First-principles data

wurtzite GaN with B on 4.17% of the cation sites, (0001) film at +1% biaxial strain, one quasi-random Ga46B2N48 cell, uniform polarization reversal through the layered hexagonal structure by DFT (LDA) (remark: the same calculation in r2SCAN+rVV10 missed its lab check; real films switch at far lower fields) -> forward intrinsic coercive field (maximum-slope estimate from the switching path) 41.6 MV/cm, intrinsic coercive field from max. dE/dP along the path, backward switching 41.6 MV/cm
CH2CHCC on Mo/N-terminated β-Mo2N(001) by RPBE//rev-vdW-DF2 (remark: the same calculation in rev-vdW-DF2 missed its lab check; the program warned about an electronic state) -> formation energy w.r.t. CH4(g) + H2(g) 5.19 eV
B-alloyed layered hexagonal AlN (buckling fixed at zero) with an overall B cation fraction of 25% and layer-by-layer dopant filling of contiguous basal planes, stress-free, Al36B12N48 cell by HSE06 on r2SCAN+rVV10 geometries (remark: not checked against measurements) -> total energy relative to the wurtzite structure 561.9 meV per formula unit
aqueous conversion of [HfBr(OH)3(H2O)2] (distorted octahedral, singlet) to [HfBr(OH)3(H2O)3] (pentagonal bipyramidal, singlet), balanced by liquid water by r2SCAN-D4/SMD//B3LYP-D4 with no outer waters (remark: not checked against measurements) -> ΔG°(25 °C) 25.6 kJ mol⁻¹
diamond cubic Si (Fd-3m), Al on Si's site next to B on Si's site, charge -1, spin 1/2, about C3v symmetry, nucleus: Si with 4 Si at 2.36 to 2.37 Å, 6.44 Å from the atom with the most spin, mean of 3 alike by DFT-HSE06 (remark: probably depends on the cell's size; the isotropic part lacks core polarization) -> A_iso(²⁹Si) -2.46 MHz, axial component b of the ²⁹Si hyperfine tensor (A∥ = a + 2b) -1.81 MHz
reaction Cu(CH3)* + H* → Cu* + CH4* on Al-terminated θ-CuAl2(001) by harmonic transition-state theory on rev-vdW-DF2 (remark: this method missed its lab check on barriers; the saddle is only one stage's, and another may be higher; a lower minimum lies just before the saddle; DFT didn't follow the whole path) -> log10 k_fwd (s⁻¹ per site, unit coverages) at 200 °C 4.8, log10 k_fwd (s⁻¹ per site, unit coverages) at 300 °C 6.1, log10 k_fwd (s⁻¹ per site, unit coverages) at 400 °C 7.1
4H-carborundum, interstitial silicon, 4H polytype, charge 0, on the Si site with 4 C at 1.89 to 1.90 Å, atom: Si with 3 C at 1.78 to 1.97 Å and 4 Si at 2.15 to 2.40 Å, part of the defect by HSE06 ΔSCF on r2SCAN geometries (remark: such values missed their lab check; the frozen core may make Si's shifts 10 to 20% too large) -> Si 2p BE shift referenced to the mean over Si sites in the pristine host -0.95 eV
Ca_Al at the 180° (10-10) domain wall in wurtzite AlN, the zigzag inversion boundary IDB*, charge -1, one defect per 185 Å² of wall, wall moving held flat by LDA on r2SCAN+rVV10 geometries (remark: not checked against measurements; uncorrected for its images' field, which can attract the wall) -> energy barrier for the domain wall to step through the defect in the easier direction 5.564 eV, harder-direction activation barrier for a domain-wall step across the defect 5.891 eV, overall migration barrier of the domain wall past the defect in the easier direction 5.954 eV, highest overall energy barrier for domain-wall motion past the defect in the harder direction 5.954 eV